Simulation summary

## Nb2AlC(0001)/Sr3P4(100) interface
r²SCAN+rVV10 results
shortest distance across: 2.42 Å
interface dipole: 0.94 eV

## Cd0.75Mg0.25S0.5Se0.5/Hg0.25Zn0.1875Mg0.5625S on InP(001)
HSE06 + spin-orbit coupling results
electron barrier from the first layer into the second: 0.196 eV
hole barrier from the first layer into the second: 0.216 eV
theoretical first layer's gap: 2.144 eV
theoretical second layer's gap: 2.556 eV

## 1L-GaSe/Tl(10-10) interface
r²SCAN+rVV10 results
unrelaxed work of separation: 0.320 J/m²
spacing: 3.114 Å
work function of the contact: 3.667 eV
change of vacuum level on adding the sheet: 0.193 eV

## crystalline Au on amorphous HfO2 with 4.5 O/nm² between them
r²SCAN results
remark: a learned potential made the glass
work function of the parted electrode: 6.493 eV
unrelaxed work of separation: 2.307 J/m²

## ZrNi3(10-11)/BaSe(100) interface
r²SCAN+rVV10 results
remark: this method failed a lab check: work of separation
work of separation: 1.42 J/m²

## MgAl2O4(100)/t-ZrO2(001) interface
r²SCAN+rVV10 with HSE06 band edges results
valence offset (film less substrate): -0.94 eV
conduction offset (film less substrate): 0.64 eV

## monolayer InSe on Sc(0001)
r²SCAN+rVV10 with HSE06 band edges results
remark: the sheet didn't stay whole; this method failed a lab check: a barrier's change between two contacts, against spectra
electron barrier: 0.941 eV
hole barrier: 1.471 eV

## Sr3Ti2O7(001)/rhombohedral MoS2(0001) interface
r²SCAN+rVV10 with HSE06 band edges results
valence offset (film less substrate): 0.36 eV
conduction offset (film less substrate): 2.41 eV